Simulation summary

* TaO(PO₄) [#40]: r2SCAN meta-GGA density ρ 5.89 g cm⁻³, energy relative to competing phases 41 meV atom⁻¹, E_coh 6.42 eV per atom